Computed values

formula, functional, remark, activation energy including any defect formation (along [1-10]) [eV], activation energy including any defect formation (along [33-2]) [eV], activation energy in the easiest direction minus the bulk's [eV], "activation energy in the easiest direction minus the bulk's, plus the segregation energy [eV]"
H diffusion along the Σ11 symmetric tilt grain boundary of fcc Rh with boundary plane (113) and tilt axis [1-10], RPBE, the same calculation in r2SCAN missed its lab check, 0.27, 0.39, -0.10, -0.24